{"formula": "rhombohedral RbSn2Sb3O12", "sg": "R-3", "xc": "MACE-MPA-0 (machine-learned potential)", "incompressibility [GPa]": 29}